Simulation summary

isolated neutral Cu–Ba atom pair, lowest electronic state found, relative to the separate atoms; scalar-relativistic Hartree-Fock (remark: not checked against measurements); interaction energy (0.7 Å apart) 745.5 eV; interaction energy (0.8 Å apart) 446.5 eV; interaction energy (0.9 Å apart) 268.4 eV; interaction energy (1 Å apart) 164.6 eV; interaction energy (1.1 Å apart) 103.9 eV; interaction energy (1.2 Å apart) 67.26 eV
a-InGaZnO4, Ga atom (bonded to 5 O; to 4 O without the defect; 3.34 Å from the defect) at an O vacancy holding one H (charge +1; as H on metal; the missing O was bonded to 1 In, 1 Ga and 2 Zn; nearest metals Ga at 1.9 Å, In at 2.3 Å, Zn at 2.6 Å, Zn at 3.1 Å and In at 3.6 Å); HSE06 on r2SCAN geometries (remark: such values missed their lab check; a learned potential made the glass; includes a lasting rearrangement of the glass); quadrupole coupling C_Q of ⁷¹Ga 8.3 MHz
α-cristobalite SiO2(101) with 4.9 single silanols per nm², band of the Si-O stretch of OH bonded to Hf and Si (mixed with the motion of the slab's own bonds; one mode per cell) at the reacting site after the step O-HfCl3* + NH3 → O-HfCl2(NH2)* + HCl (earlier: HfCl4 binds at O-H and loses Cl as HCl), 1.6 nm² cell; rev-vdW-DF2 (remark: the product may have lower forms); mean length of the stretching bonds 1.684 Å
amorphous multicomponent oxide with In, Ga and Zn cations in a mole ratio of 1:3:2, O atom (bonded to 3 Ga; 2.63 Å from the defect) at interstitial H (charge -1; as a hydroxyl; nearest metals Zn at 2.4 Å, In at 2.7 Å, Ga at 2.7 Å, Zn at 2.7 Å and In at 2.8 Å); DFT-r2SCAN (remark: such values missed their lab check; a learned potential made the glass; metals trap two of the electrons, and in HSE06 such forms are almost never as stable as charge +1; includes a lasting rearrangement of the glass); quadrupole coupling C_Q of ¹⁷O 5.54 MHz; field-gradient asymmetry η 0.16
zinc-blende GeSi (F-43m), Cr on Ge's site; DFT-HSE06 (remark: less sure for a partly filled d or f shell; this method missed its lab check); transition level above valence band (0/-1) 0.65 eV; transition level below conduction band (0/-1) 0.44 eV
bare Cu(111) surface, ordered monolayer of the phosphonic acid C10H6F17O3P (R-PO(OH)2 → RPO3* + H2, R = 1H,1H,2H,2H-perfluorodecyl), 2.6 molecules per nm², 1 per cell; rev-vdW-DF2; number of gauche bonds in the tails 0 per cell; mean number of bonds to the surface 4 per molecule; mean bond length from the molecule's O to the surface's Cu 2.04 Å
S-substituted wurtzite ZnO(10-10) (4.5 O per nm² replaced, starting from the bare surface), reaction O(surface) + H2S(g) → S(surface) + H2O(g), 1.34 nm² cell; HSE06//r2SCAN+rVV10 (remark: not checked against measurements); mean reaction energy (from zero up to this coverage) -1.07 eV; mean reaction energy (from 3.0 per nm² up to this coverage) -0.76 eV
isolated neutral Xe–Hf atom pair, lowest electronic state found, head-on collision, by centre-of-mass energy; scalar-relativistic Hartree-Fock (remark: not checked against measurements); distance of closest approach (at 300 eV) 1.013 Å; distance of closest approach (at 1000 eV) 0.749 Å; distance of closest approach (at 3000 eV) 0.551 Å